WC gives PbGeO₄ (#14) an E_form of -1.22 eV per atom. PET-OMat-S (machine-learned potential) predicts that Y4S4TeSe (C2/m) has a vt (polycrystal) of 2.428 km s⁻¹ and a θD from elastic constants of 261.9 K. PET-MAD-S 1.6 (machine-learned potential) gives SnSi7 (Amm2) (+0.75% uniaxial strain along [001]) an average κL at 300 K of 45.37 W/m·K and an average lattice thermal conductivity of the isotopically pure crystal at 300 K of 50.13 W/m·K. PET-OMAD-S (machine-learned potential) predicts that Mg2AgGaTe4 (I-42m) has a lowest optical phonon frequency at Γ (imaginary shown as negative) of 40.90 cm^-1. PBEsol gives SrRuTeO₆ (#149) ([0001] axis strained uniaxially by -0.8%) a volume of 14.0 Å³ per atom. PET-OMat-S (machine-learned potential) gives V₂FeW (#123) a highest Γ-point phonon frequency of the simulation cell of 324.3 cm^-1 and an energy of mixing ΔE_mix (reference states: VW and VFe, both in space group Pm-3m) of 24.20 meV atom⁻¹. r²SCAN gives Y₂Cu₂Te₃S (#8) a volume of 25.8 Å³ per atom. HSE06 predicts that TaAlF₆ (#225) has a calculated Eg^dir of 4.336 eV and an orientationally averaged effective hole mass (harmonic average) of 1.144 m_0. TPSSh gives HgZnCdSe₃ (#9) a calculated energy band gap of 0.95 eV. HISS predicts that TlGa₄AlP₆ (#156) has a C13 of 43.87 GPa, a C33 of 189.2 GPa, a C44 of 48.70 GPa, a Poisson's ratio (Hill) of 0.246, a polycrystalline longitudinal sound velocity of 5.981 km s⁻¹ and a vt (polycrystal) of 3.473 km s⁻¹. SG4 predicts that KNa₂Au₃As₂ (#166) has a C44 of 17.50 GPa, a Poisson's ratio (Hill) of 0.301, a polycrystalline longitudinal sound velocity of 2.728 km s⁻¹, a vt (polycrystal) of 1.456 km s⁻¹ and a θD from elastic constants of 169.2 K. PET-OMat-S (machine-learned potential) predicts that gadolinium disilicate (#12) (P = 5 GPa) has a lowest optical phonon frequency at Γ (imaginary shown as negative) of 71.31 cm^-1. PBEsol gives Rb₄MgP₂ (#166) an electron effective mass m* of 0.21 m_0. HSE06 predicts that NaSbSe₃ (#12) has a calculated Eg^dir of 1.888 eV. HSE06 predicts that LaY₂LuO₆ (#156) (-1.5% (0001) biaxial strain) has a volume of 13.8 Å³ per atom. HSE06 predicts that alpha-VIr (#65) ([010] axis strained uniaxially by +2.4%) has a calculated energy band gap of 0.00 eV. r²SCAN gives GaAl₂As₃ (#119) (cell parameters taken from GaAl₂P₃) a ⟨dNN⟩ of 2.366 Å and an average of the 4 shortest interatomic distances from the As site of 2.367 Å. PBEsol predicts that ZnAlSbTe (#160) ([1-100] axis strained uniaxially by -2%) (remark: without LO-TO splitting) has an ω_max(Γ) of 323 cm^-1. PBEsol gives wurtzite boron monoarsenide a total energy per atom referenced to the zinc-blende (B3) structure of 8.11 meV atom⁻¹. TASK gives InGa₂P₃ (#21) a calculated energy band gap of 2.20 eV. r²SCAN gives CaLa₂Co₂ (#10) a volume of 27.2 Å³ per atom. HSE06 gives ZrMn₂O₆ (#162) (P = 5 GPa) (remark: not the ground state; without LO-TO splitting) an ω_max(Γ) of 803 cm^-1. MS2 gives CsKTe (#216) a volume of 53.1 Å³ per atom. rSCAN gives Sc₂MoB₆ (#191) a density of states within about 0.2 eV of the Fermi energy of 0.152 states/eV per atom.